a-InGaZnO (In:Ga:Zn = 2:1:2), Zn atom (bonded to 5 O; to 4 O without the defect; 2.52 Å from the defect) at interstitial H (charge -1; as a hydroxyl; nearest metals Zn at 2.5 Å, In at 2.7 Å, Ga at 2.7 Å, Ga at 2.9 Å and Ga at 3.0 Å) by r²SCAN (remark: not checked against measurements; a learned potential made the glass; it may ionize in a larger cell; metals trap two of the electrons, and in HSE06 such forms are almost never as stable as charge +1; includes a lasting rearrangement of the glass; without the cell's charged background, about 0.2 eV higher per unit of positive charge; with the core hole its sign may differ) -> initial-state Zn 1s binding-energy shift (relative to its element's mean in the defect-free film) -0.22 eV, initial-state Zn 1s binding-energy shift (relative to the same atom without the defect) -0.48 eV
InGaZnO4 quenched into the amorphous state at 3 K ps⁻¹, Zn atom (bonded to 4 O; 2.86 Å from the defect) at interstitial H (charge +1; as a hydroxyl; nearest metals Zn at 2.5 Å, In at 2.6 Å, Ga at 2.9 Å, Zn at 2.9 Å and Zn at 3.1 Å) by r²SCAN (remark: not checked against measurements; a learned potential made the glass; includes a lasting rearrangement of the glass; without the cell's charged background, about 0.2 eV higher per unit of positive charge; with the core hole its sign may differ) -> initial-state Zn 1s binding-energy shift (relative to its element's mean in the defect-free film) 0.59 eV, initial-state Zn 1s binding-energy shift (relative to the same atom without the defect) 0.07 eV
amorphous Ga-Zn oxide (Ga:Zn = 1:1), Zn atom (bonded to 5 O; 2.83 Å from the defect) at interstitial H (charge -1; as H on metal; nearest metals Zn at 1.7 Å, Zn at 1.9 Å, Zn at 2.3 Å, Zn at 2.8 Å and Zn at 3.0 Å) by r²SCAN (remark: not checked against measurements; a learned potential made the glass; usually not the lowest form at this charge; includes a lasting rearrangement of the glass; without the cell's charged background, about 0.2 eV higher per unit of positive charge; with the core hole its sign may differ) -> initial-state Zn 1s binding-energy shift (relative to its element's mean in the defect-free film) -0.38 eV, initial-state Zn 1s binding-energy shift (relative to the same atom without the defect) 0.23 eV
a-InGaZnO (In:Ga:Zn = 1:1:4), Zn atom (bonded to 4 O; 3.57 Å from the defect) at interstitial H (charge -1; as H on metal; nearest metals Zn at 1.6 Å, Zn at 2.0 Å, Zn at 2.5 Å, Zn at 2.7 Å and Zn at 3.1 Å) by r²SCAN (remark: not checked against measurements; a learned potential made the glass; usually not the lowest form at this charge; without the cell's charged background, about 0.2 eV higher per unit of positive charge; with the core hole its sign may differ) -> initial-state Zn 1s binding-energy shift (relative to its element's mean in the defect-free film) 0.17 eV, initial-state Zn 1s binding-energy shift (relative to the same atom without the defect) -0.03 eV
a-InGaZnO (In:Ga:Zn = 2:1:3), Zn atom (bonded to 4 O; 2.51 Å from the defect) at interstitial H (charge -1; as a hydroxyl; nearest metals Zn at 2.5 Å, Zn at 2.6 Å, In at 2.7 Å, In at 2.9 Å and Zn at 2.9 Å) by r²SCAN (remark: not checked against measurements; a learned potential made the glass; it may ionize in a larger cell; metals trap two of the electrons, and in HSE06 such forms are almost never as stable as charge +1; without the cell's charged background, about 0.2 eV higher per unit of positive charge; with the core hole its sign may differ) -> initial-state Zn 1s binding-energy shift (relative to its element's mean in the defect-free film) 0.42 eV, initial-state Zn 1s binding-energy shift (relative to the same atom without the defect) 0.12 eV
a-InGaZnO (In:Ga:Zn = 4:1:1), Zn atom (bonded to 5 O; to 6 O without the defect; 3.80 Å from the defect) at an O vacancy (charge 0; the missing O was bonded to 4 In; nearest metals In at 1.7 Å, In at 1.9 Å, In at 2.4 Å, In at 2.7 Å and In at 3.5 Å) by r²SCAN (remark: not checked against measurements; a learned potential made the glass; with the core hole its sign may differ) -> initial-state Zn 1s binding-energy shift (relative to its element's mean in the defect-free film) -0.07 eV, initial-state Zn 1s binding-energy shift (relative to the same atom without the defect) 0.21 eV
amorphous In-Zn mixed oxide with a molar In-to-Zn ratio of 1:1, Zn atom (bonded to 4 O; 2.71 Å from the defect) at interstitial H (charge -1; as a hydroxyl; nearest metals Zn at 2.4 Å, Zn at 2.6 Å, Zn at 2.7 Å, Zn at 2.7 Å and Zn at 2.9 Å) by r²SCAN (remark: not checked against measurements; a learned potential made the glass; it may ionize in a larger cell; metals trap two of the electrons, and in HSE06 such forms are almost never as stable as charge +1; includes a lasting rearrangement of the glass; without the cell's charged background, about 0.2 eV higher per unit of positive charge; with the core hole its sign may differ) -> initial-state Zn 1s binding-energy shift (relative to its element's mean in the defect-free film) -0.03 eV, initial-state Zn 1s binding-energy shift (relative to the same atom without the defect) -0.08 eV
amorphous In-Zn oxide (In:Zn = 1:3), Zn atom (bonded to 4 O; 3.12 Å from the defect) at an O vacancy (charge +2; the missing O was bonded to 1 In and 3 Zn; nearest metals Zn at 1.7 Å, In at 2.0 Å, Zn at 2.6 Å, Zn at 3.1 Å and Zn at 3.2 Å) by r²SCAN (remark: not checked against measurements; a learned potential made the glass; without the cell's charged background, about 0.2 eV higher per unit of positive charge; with the core hole its sign may differ) -> initial-state Zn 1s binding-energy shift (relative to its element's mean in the defect-free film) 0.09 eV, initial-state Zn 1s binding-energy shift (relative to the same atom without the defect) 0.07 eV
a-InGaZnO (In:Ga:Zn = 3:1:2), Zn atom (bonded to 4 O; 3.54 Å from the defect) at an O vacancy (charge 0; the missing O was bonded to 2 In and 2 Zn; nearest metals Zn at 1.7 Å, In at 2.0 Å, Zn at 2.3 Å, In at 2.5 Å and In at 3.2 Å) by r²SCAN (remark: not checked against measurements; a learned potential made the glass; it may ionize in a larger cell; with the core hole its sign may differ) -> initial-state Zn 1s binding-energy shift (relative to its element's mean in the defect-free film) 0.39 eV, initial-state Zn 1s binding-energy shift (relative to the same atom without the defect) 0.27 eV
amorphous Ga-Zn mixed oxide with a molar Ga-to-Zn ratio of 1:2, Zn atom (bonded to 4 O; 2.94 Å from the defect) at an O vacancy holding one H (charge -1; as H on metal; the missing O was bonded to 1 Ga and 3 Zn; nearest metals Zn at 1.5 Å, Zn at 1.6 Å, Zn at 1.8 Å, Zn at 2.0 Å and Zn at 3.3 Å) by r²SCAN (remark: not checked against measurements; a learned potential made the glass; metals trap two of the electrons, and in HSE06 such forms are almost never as stable as charge +1; without the cell's charged background, about 0.2 eV higher per unit of positive charge; with the core hole its sign may differ) -> initial-state Zn 1s binding-energy shift (relative to its element's mean in the defect-free film) 0.10 eV, initial-state Zn 1s binding-energy shift (relative to the same atom without the defect) 0.24 eV
amorphous Ga-Zn mixed oxide with a molar Ga-to-Zn ratio of 1:5, Zn atom (bonded to 4 O; 3.11 Å from the defect) at interstitial H (charge -1; as H on metal; nearest metals Ga at 1.6 Å, Zn at 2.0 Å, Zn at 2.8 Å, Zn at 2.9 Å and Zn at 3.1 Å) by r²SCAN (remark: not checked against measurements; a learned potential made the glass; usually not the lowest form at this charge; includes a lasting rearrangement of the glass; without the cell's charged background, about 0.2 eV higher per unit of positive charge; with the core hole its sign may differ) -> initial-state Zn 1s binding-energy shift (relative to its element's mean in the defect-free film) -0.18 eV, initial-state Zn 1s binding-energy shift (relative to the same atom without the defect) 0.11 eV
a-InGaZnO (In:Ga:Zn = 4:2:3), Zn atom (bonded to 4 O; 3.29 Å from the defect) at an O vacancy holding one H (charge -1; as H on metal; the missing O was bonded to 1 In, 1 Ga and 1 Zn; nearest metals Ga at 1.4 Å, In at 1.8 Å, Zn at 2.2 Å, In at 3.2 Å and Zn at 3.3 Å) by r²SCAN (remark: not checked against measurements; a learned potential made the glass; it may ionize in a larger cell; metals trap two of the electrons, and in HSE06 such forms are almost never as stable as charge +1; without the cell's charged background, about 0.2 eV higher per unit of positive charge; with the core hole its sign may differ) -> initial-state Zn 1s binding-energy shift (relative to its element's mean in the defect-free film) 0.12 eV, initial-state Zn 1s binding-energy shift (relative to the same atom without the defect) -0.05 eV